r2SCAN+rVV10 predicts that F-43m BN(110) on P63mc AlN(11-20) has a work of separation of 1.18 J/m², a shortest distance across of 1.44 Å and an interface dipole of 1.10 eV. r2SCAN+rVV10 predicts that Ni₃P(110) (I-4) on NiMnSb(100) (F-43m) has a work of separation of 3.19 J/m², a shortest distance across of 2.11 Å and a contact potential of 1.00 eV.